Simulation summary

compound	symmetry	system	functional	remark	result
clean (0001)-oriented α-Al₂O₃ surface	-	N atom (bonded to 2 C and Ta; one of 3 alike) of intact adsorbed Ta(NMe2)5, adsorbed at a surface density of 0.73 × 10¹⁴ per cm²	HSE06 ΔSCF on r2SCAN+rVV10 geometries	not checked against measurements; partly dissociated, with a bond stretched by over 18%; at best metastable, as a reacted form is lower	ΔBE(N 1s) referenced to N with 2 C neighbors and one Ta neighbor in gaseous Ta(NMe2)5, 5-atom average 0.81 eV
polar-oriented Al₀.₂₅Ga₀.₇₅N with Si₃N₄ overlayers	-	N atom (bonded to 2 Si at 1.60 to 1.64 Å with an angle of 131°; 1.8 Å from the defect's centre; 3.7 Å into the amorphous Si3N4 from the interface at the N face (000-1) of Al0.25Ga0.75N) at an N vacancy (charge -1; 2.3 Å into the amorphous Si3N4 from the interface at the N face (000-1) of Al0.25Ga0.75N) in a stack	PBEsol ΔSCF on HSE06 geometries	atoms' shifts narrowly missed their lab check; one small model of the interface; includes a wider rearrangement of the stack; a bond of the stack has broken; a lower structure may be missing; includes this model's interface dipole	N 1s core-level shift (CLS) from the mean binding energy inside the Al₀.₂₅Ga₀.₇₅N in the absence of the defect -1.64 eV; initial-state contribution to the N 1s core-level shift relative to the mean line position inside defect-free Al₀.₂₅Ga₀.₇₅N -2.08 eV; screening part of ΔBE(N 1s) vs. avg. BE inside defect-free Al₀.₂₅Ga₀.₇₅N 0.44 eV
bare W(110) slab	-	N atom (bonded to H and 2 C, and to W of the surface) of intact adsorbed HNMe2, adsorbed at a surface density of 0.88 × 10¹⁴ per cm²	r2SCAN ΔSCF on r2SCAN+rVV10 geometries	not checked against measurements	core-level N 1s binding-energy shift (relative to N bonded to H and 2 C in gaseous HNMe2, after adding the adsorbate-free surface's work function) 0.13 eV; initial-state part of the N 1s shift (relative to N bonded to H and 2 C in gaseous HNMe2, after adding the adsorbate-free surface's work function) 3.13 eV; final-state (screening) part of the N 1s shift (relative to N bonded to H and 2 C in gaseous HNMe2, after adding the adsorbate-free surface's work function) -3.00 eV
nitrided SiO₂ on Si₀.₇₅Ge₀.₂₅(110) strained in-plane to match Si	-	N atom (bonded to 3 Si at 1.69 to 1.78 Å; 0.0 Å from the defect's centre; 0.2 Å into the Si0.75Ge0.25 from the interface) at an N dangling bond (backed by two Si) (charge +1; 0.2 Å into the Si0.75Ge0.25 from the interface) in a stack	HSE06 ΔSCF	atoms' shifts narrowly missed their lab check; one small model of the interface; the defect has rebonded away from its first site	N 1s binding energy shift with respect to the same atom without the defect 0.70 eV
bare non-crystalline InGaZnO₄	-	N atom (bonded to 2 C and Hf, and to Ga of the surface) of intact adsorbed HfCp(NMe2)3, adsorbed at a surface density of 0.86 × 10¹⁴ per cm²	r2SCAN ΔSCF on r2SCAN+rVV10 geometries	not checked against measurements; one small patch, and a learned potential made the glass	N 1s binding-energy shift relative to gas-phase HfCp(NMe2)3 (N bonded to 2 C and Hf), averaged over 3 atoms of this kind 1.25 eV; initial state contribution to the N 1s XPS shift relative to N bonded to 2 C and Hf in HfCp(NMe2)3 vapour, mean of 3 such atoms 2.36 eV; relaxation contribution to the N 1s BE shift relative to N bonded to 2 C and Hf in the free HfCp(NMe2)3 molecule, a mean over 3 such atoms -1.11 eV
wurtzite GaN	P63mc	Be on Ga's site next to interstitial H, charge 0, atom: N with 1 Be at 1.70 Å and 3 Ga at 1.95 to 1.97 Å, 1.7 Å from the defect	r2SCAN ΔSCF	such values missed their lab check	ΔEB(N 1s) relative to the perfect crystal -0.20 eV; N 1s initial-state CLS vs. defect-free bulk -0.28 eV; screening contribution to the N 1s binding-energy shift with respect to the pristine crystal 0.08 eV
bare Pd(111)	-	N atom (in C6H18N3Si; bonded to 2 C and Si, and to Pd of the surface; one of 2 alike) of reacted SiH(NMe2)3 (split into C6H18N3Si (on Pd) and H (on Pd)), coverage 0.95 per nm²	PBEsol ΔSCF on r2SCAN+rVV10 geometries	not checked against measurements; other products may be lower	ΔBE(N 1s) vs. N bonded to 2 C and Si in SiH(NMe2)3(g) (adsorbate-free surface work function added) 0.25 eV
hydroxylated (001) face of monoclinic-phase HfO₂ bearing 7.6 bridging OH groups per square nanometer	-	N atom (in C12H29N3Ta; bonded to 2 C and Ta, and to Hf of the surface) of the adsorbed product of the step O-H* + Ta(NtBu)(NEt2)3 → O-Ta(NtBu)(NEt2)2* + HNEt2, adsorbed at a surface density of 0.95 × 10¹⁴ per cm²	HSE06 ΔSCF on r2SCAN+rVV10 geometries	not checked against measurements; the product may have lower forms	core-level nitrogen 1s binding-energy shift relative to N bonded to 2 C and Ta in gaseous Ta(NtBu)(NEt2)3 -0.03 eV